Computed values

We ran revTPSS on Hf<sub>4</sub>BP<sub>3</sub> (Pm-3m, #221) and found that its heat of formation is -1.1 eV/atom.

When Al<sub>3</sub>Ga<sub>2</sub>BAs<sub>6</sub> (Cm, #8) is calculated with AM05 (remark: doubtful: it includes the strain energy of another functional's geometry), the heat of formation is -0.2 eV/atom.

We ran DFT (r2SCAN) on Ba2Pd4AuSb3 (P-4m2) and found that its heat of formation is -0.8 eV/atom.

We ran DFT (PBEsol) on Li<sub>6</sub>Ta<sub>7</sub> (R-3m, #166) and found that its heat of formation is 0.5 eV/atom.

We ran DFT (PBEsol) on CaRuN3 (Cmcm) and found that its heat of formation is -0.3 eV/atom.

We ran DFT (r2SCAN) on In<sub>3</sub>Au<sub>3</sub>Pt<sub>3</sub>Cu (P3m1, #156) (remark: doubtful: it includes the strain energy of another functional's geometry) and found that its heat of formation is -0.2 eV/atom.

We ran PET-OMat-S (machine-learned potential) on AlMo<sub>4</sub>Ti (C2/m, #12) and found that its heat of formation is -0.2 eV/atom.

When CoFeMn<sub>2</sub>O<sub>4</sub> (I-4, #82) is calculated with hybrid DFT (HSE06) (remark: not the ground state; doubtful: it includes the strain energy of another functional's geometry), the heat of formation is -1.5 eV/atom.

When Ru<sub>3</sub>PuB<sub>2</sub> (P6/mmm, #191) is calculated with DFT (r2SCAN), the heat of formation is -0.5 eV/atom.

We ran hybrid DFT (HSE06) on Al<sub>2</sub>Au<sub>2</sub>Sr (P4/nmm, #129) and found that its heat of formation is -0.6 eV/atom.

When Ni<sub>3</sub>Pt<sub>2</sub>Fe<sub>3</sub>Mn<sub>2</sub> (P4/mmm, #123) is calculated with DFT (PBEsol) (remark: not the ground state), the heat of formation is 0.0 eV/atom.

When Co<sub>4</sub>CP (Fddd, #70) is calculated with DFT (PBEsol), the heat of formation is -0.2 eV/atom.

We ran DFT (r2SCAN) on rhombohedral MoLu<sub>6</sub>O<sub>12</sub> (R-3, #148) and found that its heat of formation is -3.6 eV/atom.

We ran hybrid DFT (HSE06) on SnCdCa (P6<sub>3</sub>/mmc, #194) and found that its heat of formation is -0.5 eV/atom.

We ran hybrid DFT (HSE06) on PtPdHgIn (Pmmm) (remark: doubtful: it includes the strain energy of another functional's geometry) and found that its heat of formation is -0.4 eV/atom.

We ran revTPSS on RhScBaO<sub>6</sub> (P312, #149) (remark: doubtful: it includes the strain energy of another functional's geometry) and found that its heat of formation is -1.7 eV/atom.

We ran r2SCAN+rVV10 on Sn<sub>3</sub>W<sub>2</sub>S<sub>2</sub>Se<sub>8</sub> (P3m1, #156) and found that its heat of formation is -0.3 eV/atom.

We ran SevenNet-l3i5 (machine-learned potential) on TmNiGe (P63/mmc) and found that its heat of formation is -0.8 eV/atom.

We ran hybrid DFT (HSE06) on MoTiNbO<sub>6</sub> (P3m1, #156) (remark: doubtful: it includes the strain energy of another functional's geometry) and found that its heat of formation is -2.2 eV/atom.

We ran MACE-MPA-0 (machine-learned potential) on BiTl<sub>2</sub>O<sub>5</sub> (C2/c, #15) and found that its heat of formation is -0.9 eV/atom.

When BiTiSr<sub>2</sub>O<sub>6</sub> (R-3, #148) is calculated with AM05 (remark: doubtful: it includes the strain energy of another functional's geometry), the heat of formation is -2.5 eV/atom.

We ran DFT (r2SCAN) on GaLa<sub>2</sub>Te (P4/mmm, #123) and found that its heat of formation is -1.2 eV/atom.

When Co<sub>3</sub>Ru<sub>2</sub>Si<sub>10</sub> (R-3m, #166) is calculated with MACE-MPA-0 (machine-learned potential), the heat of formation is -0.4 eV/atom.

We ran PET-OMat-S (machine-learned potential) on Nb<sub>2</sub>Zr<sub>2</sub>Si<sub>3</sub> (C2/m, #12) and found that its heat of formation is -0.5 eV/atom.

When TiAgGe2 (P4/nmm) is calculated with DFT (PBEsol), the heat of formation is -0.3 eV/atom.

We ran HSE06+D3(BJ) on TaPt2Se3Te3 (Cm) and found that its heat of formation is -0.4 eV/atom.

We ran DFT (PBEsol) on NiLiRb<sub>2</sub>F<sub>6</sub> (Fm-3m, #225) and found that its heat of formation is -2.4 eV/atom.

We ran PET-OMat-S (machine-learned potential) on AuPt<sub>3</sub>Ce<sub>4</sub> (Pmm2, #25) and found that its heat of formation is -1.0 eV/atom.

We ran MACE-MPA-0 (machine-learned potential) on InAlB2N4 (P3m1) and found that its heat of formation is -0.4 eV/atom.

We ran SOGGA11 on V3MoGe8 (Immm) (remark: doubtful: it includes the strain energy of another functional's geometry) and found that its heat of formation is -0.2 eV/atom.

When BiAgS<sub>2</sub> (P4mm, #99) is calculated with MACE-MPA-0 (machine-learned potential), the heat of formation is -0.2 eV/atom. In the lab, BiAgS2 (phase not stated) shows a formation enthalpy of -118.6 kJ/mol, or -0.3073 eV/atom (298 K, EMF).

When InNaAs (P-1, #2) is calculated with optB88-vdW (remark: doubtful: it includes the strain energy of another functional's geometry), the heat of formation is -0.4 eV/atom.